Calculations on MoFe$_{4}$Sr$_{5}$O$_{15}$ (C2/m, no. 12) with r²SCAN+U yield a T$_{CW}$ of 244 K.